Simulation summary

r2SCAN shifted to the HSE06 gap predicts that monoclinic lanthanum palladium fluoride LaPd2F8 (space group C2/m) has a computed blueshift of the absorption onset from the bandgap of 0.02 eV, a lowest photon energy with direct absorption coefficient α_dir ≥ 10 μm⁻¹ of 2.48 eV, a 589 nm absorption coefficient due to k-conserving transitions of 0.00 per μm and an ideal solar cell efficiency η (thickness L = 0.5 μm, direct absorption) of 5.7 %. r2SCAN shifted to the HSE06 gap predicts that hexagonal K3EuGe2O7 (space group P6_3/mmc) has a lowest photon energy with direct absorption coefficient α_dir ≥ 1 μm⁻¹ of 3.85 eV, a computed blueshift of the absorption onset from the bandgap of 0.07 eV, a lowest photon energy with direct absorption coefficient α_dir ≥ 10 μm⁻¹ of 8.21 eV, a 589 nm absorption coefficient due to k-conserving transitions of 0.00 per μm and an ideal solar cell efficiency η (thickness L = 0.5 μm, direct absorption) of 0.2 %.